Computed values

## AgSTl [P4/nmm]
r2SCAN+rVV10 results
atomic volume: 23.1 Å³/atom